Simulation summary

Experimentally, NaVO3 (C2/c) has a formation enthalpy of -1151 kJ/mol, or -2.3868 eV/atom (298 K). With r²SCAN+U, we obtain for sodium metavanadate (space group R3m) an E_form of -2.3 eV atom⁻¹.
Calculations on Bi12AuTa3O28 (space group P1) with HSE06 yield an E_form of -1.5 eV atom⁻¹.
Calculations on Ni3AuN (space group P63/mmc) with r2SCAN yield an E_form of 0.1 eV atom⁻¹.
With r2SCAN, we obtain for Cu3Te (space group Pmmn) an E_form of 0.2 eV atom⁻¹.
With r²SCAN+rVV10, we obtain for NdRhO₃ (neodymium rhodium oxide) (space group P2₁/m) an E_form of -2.4 eV atom⁻¹.
Calculations on AlIr₄Os₄Ta₄Zn₃ (space group P4̄3m) with r2SCAN yield an E_form of -0.5 eV atom⁻¹.
Calculations on GaVO₂ (gallium vanadium oxide) (space group R3̄m) with r2SCAN yield an E_form of -2.0 eV atom⁻¹.
Calculations on Sc₆MgIn intermetallic (space group Fm3̄m) with r2SCAN yield an E_form of -0.2 eV atom⁻¹.